Formula  Space group  Case  Theory  Remark  Result
wurtzite-type GaN with boron substituted on 6.25% of the cation sites  -  zero pressure, one Ga$_{45}$B$_3$N$_{48}$ SQS  HSE06 on r2SCAN+rVV10 geometries  this method missed its lab check  calculated E$_g$ (counting any defect levels) 3.43 eV
wurtzite AlN co-doped with Mg (16.7% of cation sites) and Ge (16.7% of cation sites)  -  zero pressure, one Al$_{32}$Mg$_8$Ge$_8$N$_{48}$ SQS  LDA  the same calculation in HSE06 missed its lab check  calculated E$_g$ (counting any defect levels) 2.29 eV
monoclinic P21/c Hf$_{0.5}$Zr$_{0.5}$O$_2$ co-doped with Lu (3.12%) and Ta (3.12%) on the cation sublattice  -  zero pressure, one Hf$_{15}$Zr$_{15}$LuTaO$_{64}$ SQS  HSE06  not checked against measurements  calculated E$_g$ (counting any defect levels) 5.22 eV
In/Nb co-doped tetragonal HfO$_2$ (P42/nmc) with 3.12% In and 3.12% Nb on the cation sites  -  zero pressure, one Hf$_{30}$InNbO$_{64}$ SQS  r2SCAN+rVV10  not checked against measurements  calculated E$_g$ (counting any defect levels) 3.84 eV
Al-doped rutile TiO$_2$ with 1 Al replacing Ti and 1 interstitial Li per 16 formula units  -  lowest-energy config. found, stress = 0, SG Cm  DD-PBE0 on r2SCAN+rVV10 geometries  not checked against measurements; the rutile cell can't hold a distortion that may lower it  calculated E$_g$ 3.23 eV
Sr$_4$Zr$_3$O$_{10}$  P2$_1$/c, no. 14  -  DD-PBE0 on r2SCAN+rVV10 geometries  the Ruddlesden-Popper cell can't hold tilts that may lower it  calculated E$_g$ 5.88 eV
tetragonal (P42/nmc) ZrO$_2$:Mg with Mg at a cation-site fraction of 3.12% and compensating V_O at an O-site fraction of 1.56%  -  in-plane lattice fixed to the polar phase's (001) plane at -3% biaxial strain, most stable orientation of this phase, one Zr$_{31}$MgO$_{63}$ special quasirandom structure  r²SCAN  not checked against measurements  calculated E$_g$ (counting any defect levels) 4.45 eV
wurtzite Al0.67Sc0.33N with Ga on 16.7% of the cation sites  -  stress-free, one quasi-random Al24Sc16Ga8N48 cell, lowest unconstrained path found for polarization reversal in 48 formula units  HSE06 on r2SCAN+rVV10 geometries  -  calculated E$_g$ (at the transition state) 4.10 eV
polar Pca2₁ phase of ZrO$_2$ with 6.25 cat.% Ga and F on 3.12% of anion sites  -  zero stress, single Zr$_{30}$Ga$_2$O$_{62}$F$_2$ SQS, lowest-energy unconstrained switching path found, 32 f.u. reversed  HSE06 on r2SCAN+rVV10 geometries  -  calculated E$_g$ (at the transition state) 5.60 eV
monoclinic ZrO$_2$, space group P21/c, doped with lanthanum (6.25% of cation sites) and containing 1.56% compensating oxygen vacancies  -  zero pressure, one Zr$_{30}$La$_2$O$_{63}$ SQS  HSE06 on r2SCAN+rVV10 geometries  not checked against measurements  calculated E$_g$ (counting any defect levels) 5.00 eV
Ti-substituted Pca2₁ ZrO$_2$, 12.5% of cation sites  -  (001) film, in-plane biaxial strain +2%, a single quasi-random Zr$_{28}$Ti$_4$O$_{64}$ configuration  HSE06 on r2SCAN+rVV10 geometries  not checked against measurements; the polar phase is strongly distorted  calculated E$_g$ (counting any defect levels) 4.78 eV
wurtzite Al$_{0.67}$Sc$_{0.33}$N with Be on 2.08% of the cation sites and O on 2.08% of the anion sites  -  zero pressure, one Al$_{31}$Sc$_{16}$BeN$_{47}$O SQS  HSE06  this method missed its lab check  calculated E$_g$ (counting any defect levels) 4.60 eV